Formula & Case & Theory & Remark & Mean energy of the lowest majority-spin Mo d level in the conduction band above the valence band edge [eV] & Bottom of the lowest-lying majority-spin molybdenum d band in the conduction band above the valence-band edge [eV] & E_top − E_VBM of the lowest majority-spin Mo d resonance in the conduction band [eV] & Degree of filling of the lowest majority-spin molybdenum d impurity level in the conduction band [%] & Mo character of the lowest majority spin Mo d-derived conduction-band level [%] \\
\hline
Mo-doped ZnO (P63mc, 1.39% of Zn sites substituted, 5.9×10²⁰ cm⁻³) & periodic array of neutral dopants, at the undoped r2SCAN lattice, site symmetry 3m, no spin-orbit coupling & r2SCAN & not checked against measurements & 3.12 & 2.95 & 3.27 & 0.0 & 49 \\